Computed values

| Crystal | System | Method | Remark | Result |
|---|---|---|---|---|
| Pt(MeCp)Me3 adsorbed on bare RuAl(110) | molecular adsorption, coverage 1.00 nm⁻² | rev-vdW-DF2 | partly dissociated, with a bond stretched by over 18%; at best metastable, as a reacted form is lower in r2SCAN+rVV10 | d_min(Pt_ads-Ru_surf) 2.60 Å |
| Ge | Si–Sb defect pair (Si_{Ge}–Sb_{Ge}), at the measured lattice, charge +1, atom: Ge with 3 Ge at 2.44 to 2.45 Å and 1 Sb at 2.63 Å, 2.6 Å from the defect | HSE06 ΔSCF on r2SCAN geometries | such values missed their lab check; one k-point can split like atoms by about 0.3 eV | Ge 2p binding energy shift with respect to the pristine bulk 0.45 eV |
| Si–N bond cleavage by F⁻ in the silicon nitride cluster model SiF₃-N(SiH₃)₂ in aqueous solution | associative pathway, 6 additional explicit waters, etchant concentration 1 mol/L | ωB97M-V/SMD//B3LYP-D4 | this method missed its lab check | G_rel of the 4th TS (Si–N bond-breaking step, 25 °C, separated reactants as reference) -38.7 kJ/mol; ΔG(separated reactants → product complex) at 25 °C -62.7 kJ/mol |
| bare Pt(111) slab | C atom (in C11H10Co2O5; bonded to O and Co; C-O 1.14 Å, C-Co 1.75 Å) of the adsorbed product of the step CCTBA → CO* + C11H10Co2O5* (CCTBA dissociates at its Co-C bond), coverage 0.94 × 10¹⁴ cm⁻² | RPBE ΔSCF on r2SCAN+rVV10 geometries | its lab check passed, but had no case like this; the program warned about the relaxation's electronic state; the product may have lower forms | C 1s core-level binding energy relative to E_F (calibrated against one experimental peak) 285.59 eV |